{"formula": "pristine Pt(111)", "case": "surface Pt atom (bonded to 9 Pt, and to C of the adsorbate; 0.2 Å above the adsorbate-free surface's top heavy atom; one of 2 alike) beside intact adsorbed C2H4, adsorbed at a surface density of 0.94 × 10¹⁴ per cm²", "xc": "r2SCAN on r2SCAN+rVV10 geometries", "Bader charge of Pt (ground state) [e]": 0.05, "Bader charge of Pt (with the core hole, counting its charge) [e]": 0.08}
{"formula": "RhAl", "sg": "Pm-3m", "case": "Pt migration by the vacancy mechanism, on Al's site, paired with a vacancy of Al", "xc": "r2SCAN meta-GGA", "Bader charge of Pt (at the transition state) [e]": -2.48, "magnetic moment of Pt (at the transition state) [μB]": 0, "relaxation volume (at the transition state) [Å³]": 5.4, "shortest Pt-Al distance (at the transition state) [Å]": 2.33, "shortest Pt-Rh distance (at the transition state) [Å]": 2.64}
{"formula": "tetragonal CNTi2", "sg": "I41/amd", "case": "Pt(C), chemically ordered alloy", "xc": "r2SCAN meta-GGA", "Bader charge of Pt [e]": -1.22, "magnetic moment of Pt [μB]": 0, "relaxation volume [Å³]": 15.4, "shortest Pt-Ti distance [Å]": 2.36, "shortest Pt-C distance [Å]": 3.04, "shortest Pt-N distance [Å]": 3.05}
{"formula": "Nb4N3", "sg": "I4/mmm", "case": "Pt migration by the vacancy mechanism, on Nb's site, paired with a vacancy of Nb", "xc": "r2SCAN meta-GGA", "Bader charge of Pt (at the transition state) [e]": -0.75, "magnetic moment of Pt (at the transition state) [μB]": 0, "relaxation volume (at the transition state) [Å³]": 3.3, "shortest Pt-N distance (at the transition state) [Å]": 2.50, "shortest Pt-Nb distance (at the transition state) [Å]": 2.59}